DFT results

Calculations on MoAgSi2 (space group No. 59) with r2SCAN yield a net spin moment of 0.00 μB per atom. With r2SCAN+rVV10, we obtain for Mg3P2 (space group P-3m1) a net spin moment of 0.00 μB per atom.